(1 0 0) Zr₂LaF₁₁ surface (Ibam), top layer 2 F, then ZrF, from the bulk band edges
functional: r2SCAN
ionization potential: 10.3 eV

(1 0 1̄) Cs(C₂HO₄)(C₂H₂O₄)·2H₂O surface (P1̄), top layer O, then 2 H, from the bulk band edges
functional: HSE06
ionization potential: 7.5 eV

(213̄0) gadolinium indate surface (P6₃cm), top layer In₀.₅O (out of GdInO₃), then half a plane of O, GdIn₀.₅O (out of GdInO), half a plane of O and GdInO₃, from the bulk band edges
functional: r2SCAN
ionization potential: 5.8 eV

(0 1 0) RuCuF₆ surface (P1̄), top layer F, then 2 F, from the bulk band edges
functional: HSE06
ionization potential: 8.8 eV

VS (P63/mmc), (10-12) surface, ending in S over 2 V, from the bulk band edges
functional: r2SCAN
ionization potential: 4.2 eV

(2 0 1̄) CuBSeS surface (Cc), top layer Se, then B, from the bulk band edges
functional: r2SCAN
ionization potential: 5.0 eV

(1 1 0) dittmarite-type KNiPO₄·H₂O surface, top layer H, then O and O, from the bulk band edges
functional: HSE06
ionization potential: 6.3 eV

Na3Ca2BiO6 (Fddd), (103) surface, ending in O over Na3Ca2BiO4, from the bulk band edges
functional: r2SCAN
ionization potential: 5.2 eV

(011̄2) AlGa₃O₆ surface (R3̄), top layer 2 O, then 2 Ga, from the bulk band edges
functional: r2SCAN
ionization potential: 8.4 eV

(1 0 1̄) alpha-lanthanum disulphide surface, top layer La, then S, from the bulk band edges
functional: r2SCAN
ionization potential: 4.7 eV

K6Pb2O5 (P-1), (101) surface, ending in O over 2 K, from the bulk band edges
functional: r2SCAN
ionization potential: 2.6 eV

(0 1 3) GaMgAg₂F₇ surface (Imma), top layer 2 F, then F and F, from the bulk band edges
functional: HSE06
ionization potential: 8.0 eV